We ran r2SCAN meta-GGA on Ag₂Cl₄Cs₅ (space group I4/mmm) and found that its spectral width of the transparent region above the lowest plasmon frequency is 4.60 eV, its bandwidth of hyperbolic dispersion is 0.75 eV, its CIELAB chroma C*ab is 21, its L* is 38, its CIE a* is 17 and its color coordinate b* is 12.

We ran r²SCAN+rVV10 on KSe₄Th (space group Pmmm) and found that its spectral width of the transparent region above the lowest plasmon frequency is 0.00 eV, its bandwidth of hyperbolic dispersion is 2.78 eV, its CIELAB chroma C*ab is 5, its L* is 70, its CIE a* is -1 and its color coordinate b* is 5.

When ScHfN2 (space group Fd-3m) is calculated with r2SCAN meta-GGA, the spectral width of the transparent region above the lowest plasmon frequency is 0.48 eV, the bandwidth of hyperbolic dispersion is 0.00 eV, the CIELAB chroma C*ab is 99, the L* is 90, the CIE a* is -8 and the color coordinate b* is 99.

We ran r²SCAN+rVV10 on O₂SbY₂ (space group P3̄m1) and found that its spectral width of the transparent region above the lowest plasmon frequency is 0.00 eV, its bandwidth of hyperbolic dispersion is 0.71 eV, its CIELAB chroma C*ab is 37, its L* is 71, its CIE a* is -1 and its color coordinate b* is 37.